Simulation summary

Br2 Cl1 Rb3 in P-3m1 by r²SCAN+rVV10 => E(VB) − E(VB−1) 0.00 eV
CaBi6O4(AsO4)4 in P-1 by r²SCAN => ΔE_hull 0.0 meV per atom, energy of cohesion 4.30 eV atom⁻¹, density 7.10 g/cc, ΔH_f (incl. SOC) -1.488 eV atom⁻¹
Ga2 Rh3 Ta1 in P4/mmm by r²SCAN => volume-normalised absorption cross-section of a small spherical particle in water over 400–700 nm 14 μm²/μm³, volume-normalised absorption cross-section of a small spherical particle in water over 700–1350 nm 5.2 μm²/μm³
Ag1 In4 Zr5 in P4/mmm by r²SCAN => In 5p electron count per atom (filled states) 2.3, barycentre of the filled part of the In 5p band referenced to the Fermi energy -2.82 eV
Bi1 Pd6 Sb1 in Pmma by r²SCAN => imaginary part of the interband dielectric function at 3 eV 11, imaginary part of the interband dielectric function at 5 eV 7.1
Y5Sb2P in Pnma by r²SCAN+rVV10 => Y 4d electron count per atom (filled states) 2.2, barycentre of the filled part of the Y 4d band referenced to the Fermi energy -1.99 eV, Sb 5s electron count per atom (filled states) 1.5, barycentre of the filled part of the Sb 5s band referenced to the Fermi energy -9.91 eV, Sb 5p electron count per atom (filled states) 3.8, barycentre of the filled part of the Sb 5p band referenced to the Fermi energy -3.14 eV
BaBiO3 (barium bismuthate) in Imma by r²SCAN => volume-normalised absorption cross-section of a small spherical particle in water over 400–700 nm 5.9 μm²/μm³, volume-normalised absorption cross-section of a small spherical particle in water over 700–1350 nm 33 μm²/μm³
La6TcI10 in P-1 by r²SCAN+rVV10 => I 5p electron count per atom (filled states) 5.3, centre of gravity of the occupied I 5p states with respect to the top of the valence band -3.77 eV
Al1 Se3 Y1 in Pm by r²SCAN+rVV10 => elastic stiffness C46 -3.0 GPa
Ge2 Sb1 Te4 in C2/m by r²SCAN+rVV10 => imaginary part of the interband dielectric function at 3 eV 17, imaginary part of the interband dielectric function at 5 eV 7.9
La4CoZn in P21/m by r²SCAN => magnetic moment per atom 0.0 μB/atom
Al2 Cu2 Sc1 in I4/mmm by r²SCAN => reflectivity for light of wavelength 450 nm 49 %, reflectivity for light of wavelength 550 nm 53 %, reflectivity for light of wavelength 633 nm 57 %, reflectivity for light of wavelength 650 nm 56 %